First-principles data

[r2SCAN meta-GGA] CaC2-type LuC₂: ⟨q_Bader⟩(Lu) = 1.94 e, ⟨q_Bader⟩(C) = -0.97 e
[HSE06 hybrid DFT] monoclinic IrF₄ (P2₁/c): computed energy band gap = 2.0 eV
[r2SCAN meta-GGA] rhombohedral ZnAl (R3̄m): worst-axis ρ0λ = 7.64 ×10⁻¹⁶ Ω m²
[r2SCAN meta-GGA] tetragonal La₂CoIr₃Si₄ (P4̄m2): formation energy from the elements = -1.0 eV atom⁻¹
[r2SCAN meta-GGA] triclinic NiRh₆Ir₂ (P1̄): magnetic moment on the nickel atom = 0.86 Bohr magnetons, magnetic moment on the iridium atom = 0.10 Bohr magnetons
[r2SCAN meta-GGA] tetragonal Zr₃Mn₂Ni (P4/mmm): electronic DOS at the Fermi energy = 0.61 per eV per atom
[r2SCAN+rVV10] rhombohedral Sr₃Y₃ScTe₈ (R3̄m): electronic DOS at the Fermi energy = 0.35 per eV per atom
[r2SCAN meta-GGA] CaIrZnIn (Cmc21): distance between the nearest iridium and zinc atoms = 2.63 Å, distance between the nearest iridium and indium atoms = 2.71 Å, distance between the nearest calcium and iridium atoms = 2.94 Å
[r2SCAN meta-GGA] tetragonal ScFeNiP₂ (I4̄m2): number of 3p electrons per phosphorus atom in filled states = 3.8, centre of gravity of the occupied P 3p states with respect to the Fermi energy = -5.59 eV
[r2SCAN meta-GGA] orthorhombic Au₄In₃Sb (Pmm2): abs. cross section per particle volume (small sphere in water, 400–700 nm) = 9.5 μm²/μm³, abs. cross section per particle volume (small sphere in water, 700–1350 nm) = 2.0 μm²/μm³
[r2SCAN meta-GGA] Pd3Al2 (P63/mmc): imaginary part of the interband dielectric function at 3 eV = 11, imaginary part of the interband dielectric function at 5 eV = 4.5
[r2SCAN meta-GGA] CaBi2O4 (C2/m): m* of holes at 21° from the normal to (001) = 1.9 m_e, hole mass along the b-axis = 4.1 m_e, effective mass of holes at 21° to the a-axis = 6.8 m_e